DFT results

At the r²SCAN+rVV10 level, a vacuum-separated ZrO2 (101) slab containing 4 cation planes and constructed from the non-centrosymmetric orthorhombic structure (space group Pca2_1) (polar axis: c, adsorbates: none) (remark: not checked against measurements; includes the effect of the field from its faces' net charge) shows an excess normal force per unit width per face along the 5.06 Å cell edge (positive in tension) of -2.99 N/m, an excess in-plane normal force per unit width per face perpendicular to the 5.06 Å cell edge (positive in tension) of 2.36 N/m and an abs. excess shear stress (per face, along the 5.06 Å cell axis) of 0.02 N/m.

According to r²SCAN+rVV10, a vacuum-separated Hf0.5Zr0.5O2 (110) slab containing 2 cation planes and constructed from the tetragonal structure (space group P42/nmc) (indices based on a 3.6 × 3.6 × 5.2 Å unit cell, alternating Hf/Zr layers, 2 substitution(s) of 2 F for one O per 26 Å² on each side) (remark: not checked against measurements; the film left that phase as it relaxed, and what it became depends on the search) has an excess normal force per unit width per face along the 5.06 Å cell edge (positive in tension) of -0.61 N/m, an excess in-plane normal force per unit width per face perpendicular to the 5.06 Å cell edge (positive in tension) of -2.37 N/m and an abs. excess shear stress (per face, along the 5.06 Å cell axis) of 0.00 N/m.